Computed values

Pt2Ni2GeSi3 (No. 6) | rSCAN (remark: doubtful: it includes the strain energy of another functional's geometry) | formation energy: -0.50 eV per atom
MoReTe4 (No. 160) | r²SCAN+rVV10 (remark: doubtful: it includes the strain energy of another functional's geometry) | formation energy: -0.05 eV per atom
NbSiC2 (No. 156) | LDA (remark: doubtful: it includes the strain energy of another functional's geometry) | formation energy: -0.01 eV per atom
ordered SnS1.5Se0.5 (No. 156) | optB88-vdW | formation energy: -0.42 eV per atom
Pb2SnTiS6 (Amm2) | rSCAN (remark: doubtful: it includes the strain energy of another functional's geometry) | formation energy: -0.72 eV per atom
NiCuAl2 (No. 123) | PBEsol | formation energy: -0.47 eV per atom
Ru5Co3Al8 (No. 47) | PET-OMat-S (machine-learned potential) | formation energy: -0.61 eV per atom
ScPO4 (No. 82) | r2SCAN | formation energy: -3.02 eV per atom
Fe2Co3MnNi2 (No. 47) | rVV10 (remark: doubtful: it includes the strain energy of another functional's geometry) | formation energy: 0.04 eV per atom
SnGeSi10 (No. 8) | MACE-MPA-0 (machine-learned potential) | formation energy: 0.05 eV per atom
Bi2BAlO6 (No. 123) | PBE | formation energy: -1.52 eV per atom
WMoS2Se2 (No. 187) | MACE-MPA-0 (machine-learned potential) (remark: doubtful: it includes the strain energy of another functional's geometry) | formation energy: -0.71 eV per atom
vacancy-ordered double perovskite Cs2PdI6 | PBEsol | formation energy: -1.03 eV per atom
FeCo7 (Fmmm) | PBE | formation energy: 0.01 eV per atom
In7GaWSe7 (No. 156) | vdW-DF-C09 | formation energy: -0.17 eV per atom
WC-type NbN | SCAN (remark: doubtful: it includes the strain energy of another functional's geometry) | formation energy: -1.33 eV per atom [experiment: NbN (hexagonal): formation enthalpy = -56.8 kcal/mol]
BaGeZr2O6 (No. 25) | PBE | formation energy: -2.81 eV per atom
TiTaN2 (No. 187) | SCAN (remark: doubtful: it includes the strain energy of another functional's geometry) | formation energy: -1.56 eV per atom
ordered In0.25Al0.75Sb (No. 25) | r2SCAN | formation energy: 0.08 eV per atom
EuRu4P2 (No. 136) | PBE+U | formation energy: -0.53 eV per atom
Sc3InAl2N6 (No. 99) | PBE | formation energy: -1.15 eV per atom
Cu4SnP10 (No. 160) | r2SCAN (remark: doubtful: it includes the strain energy of another functional's geometry) | formation energy: -0.18 eV per atom
HfZr3CN3 (Amm2) | AM05 (remark: doubtful: it includes the strain energy of another functional's geometry) | formation energy: -1.83 eV per atom
SnSiO4 (I41md) | SevenNet-l3i5 (machine-learned potential) | formation energy: -1.99 eV per atom